Calculated properties

clean Cu(111), RuO4 adsorbed on a full inhibitor layer of 2,2,6,6-tetramethyl-3,5-heptanedione (enol) (bound by Hthd → C11H19O2* + ½ H2; 1.3 per nm²), in-plane cell area 1.48 nm², pressure of the gas 10 Pa by transition-state theory on rev-vdW-DF2//r²SCAN+rVV10 (remark: not checked against measurements; the inhibitors move aside, over an unknown barrier; with estimated vibrations) -> log10 θeq of the intact molecule at 250 °C, neglecting reactions 0.0
reaction MoOCl3(g) + 8/3 SiH(CH3)3(g) → Mo(s) + 7/3 SiCl(CH3)3(g) + 1/3 SiCl2(g) + CO(g) + 17/6 H2(g) by rev-vdW-DF2 (remark: this method missed its lab check, putting depositions too far uphill) -> electronic contribution to the reaction energy 0.48 eV, reaction free energy at 200 °C with each gas at 1 bar -1.32 eV, reaction free energy at 300 °C with each gas at 1 bar -1.62 eV, reaction free energy at 400 °C with each gas at 1 bar -1.92 eV
D011 Al₃Ni, orientation-averaged, single crystal, diffuse surface scattering (p = 0) by PBEsol + a Boltzmann size-effect model (remark: not checked against measurements; its bulk resistivity comes from a calculation that missed its lab check) -> resistivity at 295 K for a film thickness of 5 nm 27.8 uOhm cm, resistivity at 295 K for a film thickness of 10 nm 20.6 uOhm cm, resistivity at 295 K for a film thickness of 20 nm 16.6 uOhm cm, resistivity at 295 K for a film thickness of 50 nm 14.2 uOhm cm
N₂ as a molecular interstitial in an amorphous oxide with cation composition In:Zn = 1:5, at a site beside a void where it rests at charge 0 as an N2 molecule, with N bonded to Zn at 2.46 Å, and N bonded to Zn at 2.18 Å, Fermi level at the conduction band minimum, against N2 gas by DD-PBE0 (remark: a learned potential made the glass; not checked against measurements; without dispersion; one site in one model; includes a lasting rearrangement of the glass) -> formation energy at charge 0 1.91 eV
α-cristobalite SiO₂(101) slab with single (Q3) silanols at a coverage of 4.9 nm⁻², Mo atom (in C8H19MoN2; bonded to H and 2 N, and to O of the surface) of the adsorbed product of the step O-Mo(NtBu)2(NMe2)* → O-MoH(NtBu)2* + MeN=CH2 (earlier: Mo(NtBu)2(NMe2)2 binds at O-H and loses NMe2 as HNMe2), coverage = 0.61/nm2 by PBEsol ΔSCF on r²SCAN+rVV10 geometries (remark: its lab check passed, but had no case like this; its calibration, in a metal, may not carry over; the product may have lower forms; less sure for a transition metal in a compound) -> Mo 3d5/2 core-level binding energy (CLBE, from the surface's pre-adsorption vacuum level, aligned to one measured peak) 235.59 eV
adsorbed SiF₃I on Si-terminated C54-TiSi₂(111) by detailed balance with unit sticking on r²SCAN+rVV10//rev-vdW-DF2 (remark: the same calculation in rev-vdW-DF2 missed its lab check on binding energies) -> log10 of the desorption rate constant in s⁻¹ at 200 °C 13.1, log10 of the desorption rate constant in s⁻¹ at 300 °C 13.6, log10 of the desorption rate constant in s⁻¹ at 400 °C 13.8
Si(100)-(2×1), with one H on each dimer atom, reaction Si-H* + HfCl4 → Si-Cl* + HfHCl3, 1.18 nm² cell by r²SCAN+rVV10 (remark: this method missed its lab check on barriers) -> activation barrier relative to the adsorbed state 1.17 eV, ETS relative to the separated reactants 0.71 eV
SiCl₃N(CH₃)₂(ads) → SiCl₂N(CH₃)₂(ads) + Cl(ads) on Si-terminated tetragonal MoSi₂(112) by RPBE//rev-vdW-DF2 (remark: the saddle is mainly another motion than the bond's breaking; the reactant is unbound in this method, so this means little) -> ETS − EIS, with the adsorbed reactant as initial state 0.98 eV